Calculated properties

1. LiO6RuSr3 (R-3c): r2SCAN meta-GGA principal EFG component Vzz at the Li site -0.082 ×10²¹ V/m², asymmetry parameter η of the Li EFG tensor 0.00, Li quadrupolar coupling magnitude 0.079 MHz, highest NQR transition frequency for Li 0.039 MHz, principal EFG component Vzz at the Sr site -4.76 ×10²¹ V/m², asymmetry parameter η of the Sr EFG tensor 0.91
2. CaLa3Se6Y2 (C2/m): r2SCAN+rVV10 principal EFG component Vzz at the Ca site -0.18 ×10²¹ V/m², asymmetry parameter η of the Ca EFG tensor 0.92, Ca quadrupolar coupling magnitude 0.179 MHz, highest NQR transition frequency for Ca 0.035 MHz, principal EFG component Vzz at the Y site 0.41 ×10²¹ V/m², asymmetry parameter η of the Y EFG tensor 0.38